Within HSE06, Fe_Mg in rock salt MgO (minimum-energy configuration at every charge state) (remark: the supercell may bias an open shell's anisotropy; not checked against measurements) is found to have a CTL (0/-1) referenced to the valence band edge, cell volume changed hydrostatically by -1.5% of 6.051 eV, a CTL (0/-1) referenced to the valence band edge, cell volume changed hydrostatically by +1.5% of 5.956 eV, a defect level (0/-1) above Ev with -2% biaxial strain in the (001) plane, in the energetically preferred orientation of 6.044 eV, a defect level (0/-1) above Ev with +2% biaxial strain in the (001) plane, in the energetically preferred orientation of 5.921 eV, a (0/-1) charge transition level above the VBM at -1% strain under uniaxial stress along [110], most favorable defect orientation of 5.995 eV and a (0/-1) charge transition level above the VBM at +1% strain under uniaxial stress along [110], most favorable defect orientation of 5.948 eV. Mn on Si's site in β-Si3N4 (space group P63/m) (in its lowest form at each charge) was studied in HSE06 (remark: the supercell may bias an open shell's anisotropy; not checked against measurements), where its CTL (-1/-2) referenced to the valence band edge, cell volume changed hydrostatically by -1.5% equals 3.012 eV, its CTL (-1/-2) referenced to the valence band edge, cell volume changed hydrostatically by +1.5% equals 2.811 eV, its defect level E(-1/-2) − Ev, (001) biaxial strain of -2% equals 3.110 eV, its defect level E(-1/-2) − Ev, (001) biaxial strain of +2% equals 2.690 eV, its (-1/-2) charge transition level above the VBM at -1% strain under uniaxial stress along [100], most favorable defect orientation equals 2.944 eV and its (-1/-2) charge transition level above the VBM at +1% strain under uniaxial stress along [100], most favorable defect orientation equals 2.878 eV. B_Al in wurtzite AlN (space group P6₃mc, no. 186) (minimum-energy configuration at every charge state) was studied in HSE06 (remark: not checked against measurements), where its CTL (+1/0) referenced to the valence band edge, cell volume changed hydrostatically by -1.5% equals 0.394 eV, its CTL (+1/0) referenced to the valence band edge, cell volume changed hydrostatically by +1.5% equals 0.616 eV, its defect level E(+1/0) − Ev, (001) biaxial strain of -2% equals 0.417 eV, its defect level E(+1/0) − Ev, (001) biaxial strain of +2% equals 0.618 eV, its (+1/0) charge transition level above the VBM at -1% strain under uniaxial stress along [100], most favorable defect orientation equals 0.541 eV and its (+1/0) charge transition level above the VBM at +1% strain under uniaxial stress along [100], most favorable defect orientation equals 0.549 eV. Within HSE06, the P_Si-B_Si complex in alpha-quartz SiO₂ (minimum-energy configuration at every charge state) (remark: the supercell may bias an open shell's anisotropy; its two charges lie on unlike sites or axes; not checked against measurements) is found to have a CTL (+1/0) referenced to the valence band edge, cell volume changed hydrostatically by -1.5% of 0.715 eV, a CTL (+1/0) referenced to the valence band edge, cell volume changed hydrostatically by +1.5% of 0.623 eV, a defect level E(+1/0) − Ev, (001) biaxial strain of -2% of 0.793 eV, a defect level E(+1/0) − Ev, (001) biaxial strain of +2% of 0.481 eV, a (+1/0) charge transition level above the VBM at -1% strain under uniaxial stress along [100], most favorable defect orientation of 0.704 eV and a (+1/0) charge transition level above the VBM at +1% strain under uniaxial stress along [100], most favorable defect orientation of 0.628 eV. The Si_C-N_C complex in C (space group Fd3̄m, no. 227) (minimum-energy configuration at every charge state) was studied in HSE06, where its CTL (+1/0) referenced to the valence band edge, cell volume changed hydrostatically by -1.5% equals 3.561 eV, its CTL (+1/0) referenced to the valence band edge, cell volume changed hydrostatically by +1.5% equals 3.396 eV, its defect level (+1/0) above Ev with -2% biaxial strain in the (001) plane, in the energetically preferred orientation equals 3.332 eV, its defect level (+1/0) above Ev with +2% biaxial strain in the (001) plane, in the energetically preferred orientation equals 2.938 eV, its (+1/0) charge transition level above the VBM at -1% strain under uniaxial stress along [110], most favorable defect orientation equals 3.415 eV and its (+1/0) charge transition level above the VBM at +1% strain under uniaxial stress along [110], most favorable defect orientation equals 3.265 eV. Co_Ga in ZnGaInO₄ (space group P2/m, no. 10) (ordered cation arrangement, most stable geometry at each charge q) was studied in HSE06 (remark: the spin is unsure; the supercell may bias an open shell's anisotropy; not checked against measurements), where its CTL (+1/0) referenced to the valence band edge, cell volume changed hydrostatically by -1.5% equals 0.446 eV, its CTL (+1/0) referenced to the valence band edge, cell volume changed hydrostatically by +1.5% equals 0.421 eV, its defect level E(+1/0) − Ev, (001) biaxial strain of -2% equals 0.430 eV, its defect level E(+1/0) − Ev, (001) biaxial strain of +2% equals 0.448 eV, its defect level E(+1/0) − Ev, uniaxially stressed along [100] to -1% strain equals 0.411 eV and its defect level E(+1/0) − Ev, uniaxially stressed along [100] to +1% strain equals 0.456 eV. Within HSE06, the Hᵢ-V_Ga complex in CuAu-I ordered In₀.₅Ga₀.₅As (space group P4̄m2, no. 115) (atomically ordered alloy, global-minimum geometry for each charge state q) (remark: not checked against measurements) is found to have a CTL (-1/-2) referenced to the valence band edge, cell volume changed hydrostatically by -1.5% of 0.325 eV, a CTL (-1/-2) referenced to the valence band edge, cell volume changed hydrostatically by +1.5% of 0.360 eV, a defect level E(-1/-2) − Ev, (001) biaxial strain of -2% of 0.216 eV, a defect level E(-1/-2) − Ev, (001) biaxial strain of +2% of 0.420 eV, a defect level E(-1/-2) − Ev in the most stable orientation, uniaxially stressed to -1% strain along [100] in the tetragonal setting of 0.277 eV and a defect level E(-1/-2) − Ev in the most stable orientation, uniaxially stressed to +1% strain along [100] in the tetragonal setting of 0.338 eV. Within HSE06, C on Si's site next to interstitial H in 3C-SiC (space group F-43m) (in its lowest form at each charge) (remark: not checked against measurements) is found to have a CTL (+1/0) referenced to the valence band edge, cell volume changed hydrostatically by -1.5% of 1.483 eV, a CTL (+1/0) referenced to the valence band edge, cell volume changed hydrostatically by +1.5% of 1.460 eV, a defect level (+1/0) above Ev with -2% biaxial strain in the (001) plane, in the energetically preferred orientation of 1.409 eV, a defect level (+1/0) above Ev with +2% biaxial strain in the (001) plane, in the energetically preferred orientation of 1.304 eV, a (+1/0) charge transition level above the VBM at -1% strain under uniaxial stress along [110], most favorable defect orientation of 1.401 eV and a (+1/0) charge transition level above the VBM at +1% strain under uniaxial stress along [110], most favorable defect orientation of 1.421 eV. Within HSE06, Cr_Ga in wurtzite GaN (minimum-energy configuration at every charge state) (remark: not checked against measurements) is found to have a CTL (+1/0) referenced to the valence band edge, cell volume changed hydrostatically by -1.5% of 2.073 eV, a CTL (+1/0) referenced to the valence band edge, cell volume changed hydrostatically by +1.5% of 2.000 eV, a defect level E(+1/0) − Ev, (001) biaxial strain of -2% of 2.105 eV, a defect level E(+1/0) − Ev, (001) biaxial strain of +2% of 1.823 eV, a (+1/0) charge transition level above the VBM at -1% strain under uniaxial stress along [100], most favorable defect orientation of 1.984 eV and a (+1/0) charge transition level above the VBM at +1% strain under uniaxial stress along [100], most favorable defect orientation of 1.955 eV. Within HSE06, the Sn_Hf-F_O complex in monoclinic HfO₂ (minimum-energy configuration at every charge state) (remark: its two charges lie on unlike sites or axes; not checked against measurements) is found to have a CTL (+1/-1) referenced to the valence band edge, cell volume changed hydrostatically by -1.5% of 4.279 eV, a CTL (+1/-1) referenced to the valence band edge, cell volume changed hydrostatically by +1.5% of 4.008 eV, a defect level E(+1/-1) − Ev, (001) biaxial strain of -2% of 4.403 eV, a defect level E(+1/-1) − Ev, (001) biaxial strain of +2% of 3.881 eV, a defect level E(+1/-1) − Ev, uniaxially stressed along [100] to -1% strain of 4.215 eV and a defect level E(+1/-1) − Ev, uniaxially stressed along [100] to +1% strain of 4.057 eV. Within HSE06, Wᵢ in c-Si (minimum-energy configuration at every charge state) is found to have a CTL (+1/0) referenced to the valence band edge, cell volume changed hydrostatically by -1.5% of 0.340 eV, a CTL (+1/0) referenced to the valence band edge, cell volume changed hydrostatically by +1.5% of 0.382 eV, a defect level (+1/0) above Ev with -2% biaxial strain in the (001) plane, in the energetically preferred orientation of 0.235 eV, a defect level (+1/0) above Ev with +2% biaxial strain in the (001) plane, in the energetically preferred orientation of 0.233 eV, a (+1/0) charge transition level above the VBM at -1% strain under uniaxial stress along [110], most favorable defect orientation of 0.280 eV and a (+1/0) charge transition level above the VBM at +1% strain under uniaxial stress along [110], most favorable defect orientation of 0.332 eV. Within HSE06, the V_B-C_N complex in c-BN (minimum-energy configuration at every charge state) (remark: not checked against measurements) is found to have a CTL (0/-1) referenced to the valence band edge, cell volume changed hydrostatically by -1.5% of 2.094 eV, a CTL (0/-1) referenced to the valence band edge, cell volume changed hydrostatically by +1.5% of 2.084 eV, a defect level (0/-1) above Ev with +2% biaxial strain in the (001) plane, in the energetically preferred orientation of 1.810 eV, a (0/-1) charge transition level above the VBM at -1% strain under uniaxial stress along [110], most favorable defect orientation of 2.014 eV and a (0/-1) charge transition level above the VBM at +1% strain under uniaxial stress along [110], most favorable defect orientation of 1.982 eV. Fe_Zr in monoclinic ZrO₂ (space group P2₁/c, no. 14) (minimum-energy configuration at every charge state) was studied in HSE06 (remark: the supercell may bias an open shell's anisotropy; not checked against measurements), where its CTL (-1/-2) referenced to the valence band edge, cell volume changed hydrostatically by -1.5% equals 3.563 eV, its CTL (-1/-2) referenced to the valence band edge, cell volume changed hydrostatically by +1.5% equals 3.398 eV, its defect level E(-1/-2) − Ev, (001) biaxial strain of -2% equals 3.775 eV, its defect level E(-1/-2) − Ev, (001) biaxial strain of +2% equals 3.234 eV, its defect level E(-1/-2) − Ev, uniaxially stressed along [100] to -1% strain equals 3.538 eV and its defect level E(-1/-2) − Ev, uniaxially stressed along [100] to +1% strain equals 3.407 eV. Within HSE06, B_Si in zircon-type HfSiO₄ (minimum-energy configuration at every charge state) (remark: the supercell may bias an open shell's anisotropy; not checked against measurements) is found to have a CTL (0/-1) referenced to the valence band edge, cell volume changed hydrostatically by -1.5% of 1.151 eV, a CTL (0/-1) referenced to the valence band edge, cell volume changed hydrostatically by +1.5% of 1.182 eV, a defect level E(0/-1) − Ev, (001) biaxial strain of -2% of 1.088 eV, a defect level E(0/-1) − Ev, (001) biaxial strain of +2% of 1.226 eV, a (0/-1) charge transition level above the VBM at -1% strain under uniaxial stress along [100], most favorable defect orientation of 1.182 eV and a (0/-1) charge transition level above the VBM at +1% strain under uniaxial stress along [100], most favorable defect orientation of 1.217 eV. Pd_Si in zinc blende Si₀.₅Ge₀.₅ (space group F4̄3m, no. 216) (atomically ordered alloy, global-minimum geometry for each charge state q) was studied in HSE06 (remark: the same atoms are lower as another defect; the spin is unsure; not checked against measurements), where its CTL (0/-1) referenced to the valence band edge, cell volume changed hydrostatically by -1.5% equals 0.740 eV, its CTL (0/-1) referenced to the valence band edge, cell volume changed hydrostatically by +1.5% equals 0.733 eV, its defect level (0/-1) above Ev with -2% biaxial strain in the (001) plane, in the energetically preferred orientation equals 0.776 eV, its defect level (0/-1) above Ev with +2% biaxial strain in the (001) plane, in the energetically preferred orientation equals 0.486 eV, its (0/-1) charge transition level above the VBM at -1% strain under uniaxial stress along [110], most favorable defect orientation equals 0.694 eV and its (0/-1) charge transition level above the VBM at +1% strain under uniaxial stress along [110], most favorable defect orientation equals 0.661 eV. The N_O-Al_Hf complex in ordered Hf₀.₅Zr₀.₅O₂ (space group Pc, no. 7) (atomically ordered alloy, global-minimum geometry for each charge state q) was studied in HSE06 (remark: the supercell may bias an open shell's anisotropy; not checked against measurements), where its CTL (+3/+1) referenced to the valence band edge, cell volume changed hydrostatically by -1.5% equals 2.104 eV, its CTL (+3/+1) referenced to the valence band edge, cell volume changed hydrostatically by +1.5% equals 2.124 eV, its defect level E(+3/+1) − Ev, (001) biaxial strain of -2% equals 2.049 eV, its defect level E(+3/+1) − Ev, (001) biaxial strain of +2% equals 2.187 eV, its defect level E(+3/+1) − Ev, uniaxially stressed along [100] to -1% strain equals 2.078 eV and its defect level E(+3/+1) − Ev, uniaxially stressed along [100] to +1% strain equals 2.140 eV. The V_Ga-F_O complex in monoclinic Ga₂O₃ (minimum-energy configuration at every charge state) was studied in HSE06 (remark: the supercell may bias an open shell's anisotropy; not checked against measurements), where its CTL (-1/-2) referenced to the valence band edge, cell volume changed hydrostatically by -1.5% equals 2.089 eV, its CTL (-1/-2) referenced to the valence band edge, cell volume changed hydrostatically by +1.5% equals 2.001 eV, its defect level E(-1/-2) − Ev, (001) biaxial strain of -2% equals 2.001 eV, its defect level E(-1/-2) − Ev, (001) biaxial strain of +2% equals 1.913 eV, its defect level E(-1/-2) − Ev, uniaxially stressed along [100] to -1% strain equals 2.102 eV and its defect level E(-1/-2) − Ev, uniaxially stressed along [100] to +1% strain equals 1.982 eV. Within HSE06, the V_In-N_P complex in zinc blende InP (space group F4̄3m, no. 216) (minimum-energy configuration at every charge state) is found to have a CTL (-2/-3) referenced to the valence band edge, cell volume changed hydrostatically by -1.5% of 0.853 eV, a CTL (-2/-3) referenced to the valence band edge, cell volume changed hydrostatically by +1.5% of 0.911 eV, a defect level (-2/-3) above Ev with -2% biaxial strain in the (001) plane, in the energetically preferred orientation of 0.803 eV, a defect level (-2/-3) above Ev with +2% biaxial strain in the (001) plane, in the energetically preferred orientation of 0.812 eV, a (-2/-3) charge transition level above the VBM at -1% strain under uniaxial stress along [110], most favorable defect orientation of 0.841 eV and a (-2/-3) charge transition level above the VBM at +1% strain under uniaxial stress along [110], most favorable defect orientation of 0.867 eV. The V_N-F_O complex in sinoite (Si₂N₂O) (minimum-energy configuration at every charge state) was studied in HSE06 (remark: the supercell may bias an open shell's anisotropy; not checked against measurements), where its CTL (-1/-2) referenced to the valence band edge, cell volume changed hydrostatically by -1.5% equals 4.941 eV, its CTL (-1/-2) referenced to the valence band edge, cell volume changed hydrostatically by +1.5% equals 4.822 eV, its defect level E(-1/-2) − Ev, (001) biaxial strain of -2% equals 5.141 eV, its defect level E(-1/-2) − Ev, (001) biaxial strain of +2% equals 4.658 eV, its defect level E(-1/-2) − Ev, uniaxially stressed along [100] to -1% strain equals 4.951 eV and its defect level E(-1/-2) − Ev, uniaxially stressed along [100] to +1% strain equals 4.801 eV. C on O's site in alpha-Al2O3 (space group R-3c) (in its lowest form at each charge) was studied in HSE06 (remark: the supercell may bias an open shell's anisotropy; not checked against measurements), where its CTL (0/-1) referenced to the valence band edge, cell volume changed hydrostatically by -1.5% equals 3.794 eV, its CTL (0/-1) referenced to the valence band edge, cell volume changed hydrostatically by +1.5% equals 3.717 eV, its defect level E(0/-1) − Ev, (001) biaxial strain of -2% equals 3.893 eV, its defect level E(0/-1) − Ev, (001) biaxial strain of +2% equals 3.423 eV, its (0/-1) charge transition level above the VBM at -1% strain under uniaxial stress along [100], most favorable defect orientation equals 3.793 eV and its (0/-1) charge transition level above the VBM at +1% strain under uniaxial stress along [100], most favorable defect orientation equals 3.691 eV. The O_As-As_Ga complex in zinc blende GaAs (minimum-energy configuration at every charge state) was studied in HSE06, where its CTL (+1/-1) referenced to the valence band edge, cell volume changed hydrostatically by -1.5% equals 1.229 eV, its defect level (+1/-1) above Ev with -2% biaxial strain in the (001) plane, in the energetically preferred orientation equals 1.031 eV, its (+1/-1) charge transition level above the VBM at -1% strain under uniaxial stress along [110], most favorable defect orientation equals 1.146 eV and its (+1/-1) charge transition level above the VBM at +1% strain under uniaxial stress along [110], most favorable defect orientation equals 1.189 eV. Zn_Ge in rutile GeO₂ (minimum-energy configuration at every charge state) was studied in HSE06 (remark: the supercell may bias an open shell's anisotropy; not checked against measurements), where its CTL (0/-1) referenced to the valence band edge, cell volume changed hydrostatically by -1.5% equals 0.381 eV, its CTL (0/-1) referenced to the valence band edge, cell volume changed hydrostatically by +1.5% equals 0.513 eV, its defect level E(0/-1) − Ev, (001) biaxial strain of -2% equals 0.398 eV, its defect level E(0/-1) − Ev, (001) biaxial strain of +2% equals 0.499 eV, its defect level E(0/-1) − Ev, uniaxially stressed along [100] to -1% strain equals 0.449 eV and its defect level E(0/-1) − Ev, uniaxially stressed along [100] to +1% strain equals 0.462 eV.